formula	space group	method	real part of the dielectric function at 633 nm	imaginary part of the dielectric function at 633 nm
ScPdCuGa	F-43m, No. 216	r2SCAN meta-GGA	-9.0	11